First-principles data

Compound, Symmetry, System, experiment, Functional, Result
ordered Al0.5Sc0.5N, "C2/m, No. 12", +3% biaxial strain parallel to (100), -, HSE, theoretical smallest direct gap 2.491 eV
ordered Hf0.5Ti1.5SiC3, "P3m1, No. 156", -0.75% biaxial strain parallel to (0001), -, r²SCAN, theoretical smallest direct gap 1.063 eV
ordered GaP0.5As0.5, "P21/m, No. 11", -, "GaP0.5As0.5 (alloy, F-43m): smallest direct gap 2.04 eV (polycrystal, 1e+17 carriers per cm³, 300 K, electroreflectance)", evGW0@r2SCAN, theoretical smallest direct gap 0.987 eV
wolframite-type ScTaO4, P2/c, +2% uniaxial strain along [100], -, HSE, theoretical smallest direct gap 5.747 eV
Mg4Bi2O, "I4/mmm, No. 139", -, -, HSEsol, theoretical smallest direct gap 1.110 eV; hole mass (harmonic mean over directions) 0.257 m_e
hexagonal diamond silicon, -, +1% biaxial strain parallel to (11-20), unstrained Si (Fd-3m): smallest direct gap 3.3 eV (approximate direct optical transition threshold), CAM-B3LYP, "theoretical smallest direct gap 4.463 eV; energy relative to the unstrained cell 2.756 meV/atom; mean in-plane stress, positive in tension 2.377 GPa"
ordered Mg0.75Zn0.25O, "P4/mmm, No. 123", "[100] axis strained by -4.5%, remaining dimensions unchanged", -, B1WC, theoretical smallest direct gap 5.289 eV
AgAlSe2O8, C2/m, -, -, DD-r2SCANH, theoretical smallest direct gap 5.762 eV